| crystal | space group | method | remark | result |
|---|---|---|---|---|
| HfSSe5Zr2 | No. 8 | HSE06+D3 | - | max. Γ phonon freq. (computed cell) 301.6 cm-1; E_mix (ref. Zr3SSe5 and Hf3SSe5, both P31m) 0.722 meV atom⁻¹ |
| Te2TlY | No. 166 | PBEsol | - | max. Γ phonon freq. (computed cell) 175.7 cm-1 |
| B3NP2 | No. 63 | r²SCAN+rVV10 | - | max. Γ phonon freq. (computed cell) 1227 cm-1 |
| Ca3HfZr2N6 | C2/m | HSE06 | - | max. Γ phonon freq. (computed cell) 628.9 cm-1; E_mix (ref. CaHfN2 and CaZrN2, both R-3m) 0.509 meV atom⁻¹ |
| AsCl4FFr2O | No. 107 | PBEsol | - | max. Γ phonon freq. (computed cell) 830.4 cm-1; E_mix (ref. Fr2AsOF5 and Fr2AsOCl5, both I4mm) 4.912 meV atom⁻¹ |
| SSeSi | No. 4 | r²SCAN+D3(BJ) | - | max. Γ phonon freq. (computed cell) 571.2 cm-1; E_mix (ref. SiS2 and SiSe2, both P21/c) 5.044 meV atom⁻¹ |
| B4 MgSe | - | r2SCAN | - | max. Γ phonon freq. (computed cell) 295.8 cm-1 |
| KCd2InTe4 | I-42m | HSE06 | - | max. Γ phonon freq. (computed cell) 172.2 cm-1 |
| ZnHg3SSeTe2 | Cm | r2SCAN | - | max. Γ phonon freq. (computed cell) 276.5 cm-1; E_mix (ref. Hg4SSeTe2 and Zn4SSeTe2, both I-42m) 1.894 meV atom⁻¹ |
| CuO3Sn | No. 51 | rVV10 | doubtful: a reported test of magnetic order or of stability may not show what is said of it | max. Γ phonon freq. (computed cell) 573.0 cm-1 |
| BrCl2F6K3 | No. 12 | HISS | - | max. Γ phonon freq. (computed cell) 501.9 cm-1; E_mix (ref. KClF2 and KBrF2, both R-3m) 0.780 meV atom⁻¹ |
| BaCl3Cs | No. 127 | HSE06 | - | max. Γ phonon freq. (computed cell) 212.6 cm-1 |